Computed values

PBEsol gives the (11-20) face of MgHgZn2S4 (magnesium mercury zinc sulfide) (R3m) (film thickness 9.8 Å) an electron affinity of 4.01 eV.
PBEsol predicts that Cd4S3Te (11-20) (R3m) (film thickness 10.6 Å) has an electron affinity of 4.32 eV.